## Ba2Au3Zn4Sn [P-4m2]
BEEF-vdW results
density of states within about 0.4 eV of the Fermi level: 0.499 states/eV per atom

## AlBN<sub>2</sub>(11-20) slab [R3m, No. 160], 7.1-Å-thick slab
GW (G₀W₀@r2SCAN) results
calculated band gap: 4.16 eV

## SbVS<sub>4</sub> [C2/m, No. 12], two-dimensional structure, layer count 1
HSE06+D3(BJ) results
largest spin moment on one atom: 1.774 μB

## C40 CrSi2 [P6222], Cl substituting for Si, 1 in 18
r2SCAN+rVV10 results
net spin moment of the cell: 0.999 μB
largest spin moment on one atom: 0.985 μB

## MgCd<sub>4</sub>Hg<sub>3</sub>S<sub>8</sub> [P3m1, No. 156], neutral cadmium-site vacancy (site 2 of 4), 48-atom supercell, elemental reference states
GAM results
remark: doubtful: it includes the strain energy of another functional's geometry
formation energy: 3.67 eV

## RbUAuTe<sub>3</sub> [Cmcm, No. 63]
DFT-PBEsol results
calculated band gap: 0.00 eV

## Hf<sub>5</sub>NbRu<sub>4</sub>(1 1 0) slab [P4/mmm, No. 123], 9.1-Å-thick slab
PET-OMAD-S (machine-learned potential) results
surface energy: 2.13 J/m²

## Ti<sub>3</sub>NbRu<sub>4</sub>(1 1 0) slab [P4/mmm, No. 123], 6.5-Å-thick slab
hybrid DFT (HSE06) results
calculated band gap: 0.00 eV

## IrCo<sub>2</sub>(0 0 1) slab [C2/m, No. 12], 5.8-Å-thick slab
PBEsol+SOC results
surface energy: 2.67 J/m²

## Hf<sub>2</sub>CN [R3m, No. 160], neutral hafnium-site vacancy (next to 3 C and 1 N), 28-atom supercell
optB88-vdW results
density of states within about 0.4 eV of the Fermi level: 0.247 states/eV per atom

## Al2PAs [P21/m]
HSEsol results
mean electron effective mass: 0.23 electron masses

## HfSSe [P3m1, No. 156], neutral sulfur interstitial, 45-atom supercell
optB88-vdW results
calculated widest gap near the Fermi level: 0.427 eV
calculated gap between filled and empty levels: 0.427 eV

## Ti<sub>3</sub>CN<sub>2</sub> [P4/nmm, No. 129], neutral titanium-site vacancy (next to 6 N), 48-atom supercell, elemental reference states
DFT (LDA) results
remark: doubtful: it includes the strain energy of another functional's geometry
formation energy: 4.54 eV

## TaNb<sub>2</sub>C<sub>2</sub>(11-20) slab [R-3m, No. 166], 9.4-Å-thick slab
hybrid DFT (HSE06) results
remark: doubtful: it includes the strain energy of another functional's geometry
surface energy: 3.48 J/m²

## BaSi2 [P4332]
SevenNet-l3i5 (machine-learned potential) results
formation energy: -0.37 eV per atom
measured: BaSi2 (Pnma): formation enthalpy -36.6 kcal/mol, or -0.529 eV/atom (298 K)

## Mg2CdZnO4 [Pm], neutral O vacancy (site 1 of 8), 64-atom cell
RS-DDH results
calculated widest gap near the Fermi level: 3.158 eV
calculated gap between filled and empty levels: 3.158 eV